Simulation summary

N on O's site in amorphous InGaZnO4 of low density (5.53 g/cm³), at an O site originally bonded to Ga at 1.87 Å, In at 2.11 Å, In at 2.24 Å, In at 2.42 Å | HISS (remark: a learned potential made the glass; not checked against measurements, and a related check on crystals missed; one site in one model) | reaction energy Er for occupying the vacant O site from ½N₂ (charge state going from 0 to -1, electron chemical potential at the CBM, negative if downhill) -0.27 eV | reaction energy Er for occupying the vacant O site from ½N₂ (charge state going from +2 to -1, electron chemical potential at the CBM, negative if downhill) -1.25 eV